Computed values

- YNi$_2$SiP (I4mm): MACE-MPA-0 (machine-learned potential) (remark: without LO-TO splitting) highest-frequency Γ mode without LO–TO splitting 372 cm⁻¹
- RuCoCu$_2$Al$_6$ (P3m1), (11$\bar{2}$0)-oriented surface, 8.2 Å film: HSE (remark: doubtful: it includes the strain energy of another functional's geometry) surface energy σ 1.67 J/m2
- TaWS4 (P-6m2), neutral S vacancy (next to 3 Ta), 24-atom cell, from the pure elements: LAK (remark: doubtful: it includes the strain energy of another functional's geometry) ΔE$_f$ 2.58 eV
- Ge$_5$S$_2$SeTe$_2$ (Cm), (010)-oriented surface, 7.9 Å film: MS-PBEl VBM depth below vacuum 4.74 eV
- Y$_2$SSe$_2$ (R3m): r²SCAN+D3(BJ) direction-averaged hole mass m$_h$ (harmonic mean) 1.008 m0
- Hf$_5$Te$_4$ (I4/m), (110)-oriented surface, 7.5 Å film: HSE03 D(E) averaged from about 0.2 eV below to about 0.2 eV above E$_F$ 0.235 states/eV per atom
- Y$_8$Si$_3$Te$_3$Se (R$\bar{3}$m), neutral Se-on-Si antisite defect, 30-atom cell, from the pure elements: GGA-PBEsol ΔE$_f$ -2.22 eV
- PtPd$_2$Te$_6$ (R$\bar{3}$), (11$\bar{2}$0)-oriented surface, 10.5 Å film: r²SCAN surface energy σ 0.45 J/m2
- Sr$_5$Mg$_4$Zn (P4/mmm): r²SCAN a-axis length 4.043 Å, c-axis lattice parameter 21.50 Å
- Cu$_3$Sn, slab model of the (111) surface, about 9 Å thick, with In for the outermost Sn: r²SCAN D(E) averaged from about 0.2 eV below to about 0.2 eV above E$_F$ 0.359 states/eV per atom
- L12 Ni3Fe (Pm-3m): r²SCAN D(E) averaged from about 0.4 eV below to about 0.4 eV above E$_F$ 0.617 states/eV per atom, DOS spin polarization near E$_F$ -59.31 %, maximum site-projected spin moment 3.141 μB; vs experimental value: ordered moment 3.1 μB (single crystal, for Fe, 300 K, atomically ordered, neutron scattering)
- PdAuO$_2$ (P6$_3$/mmc), Ga substituting for Au, 1 in 8: BLYP D(E) averaged from about 0.4 eV below to about 0.4 eV above E$_F$ 0.553 states/eV per atom
- AgCuAsO$_4$ (I$\bar{4}$): N12-SX magnetization M 0.14 μ_B/atom
- CsSrBi (P4/nmm), (100) surface, 11.4 Å film: GGA-PBEsol surface energy σ 0.36 J/m2
- rock-salt TiN (Fm-3m), La substituting for Ti, 1 in 27: r²SCAN (remark: doubtful) ΔE$_{sub}$ 4.60 eV
- NbV$_4$Mn$_5$ (P4/mmm), (101)-oriented surface, 8.5 Å film: SevenNet-l3i5 (machine-learned potential) surface energy σ 2.94 J/m2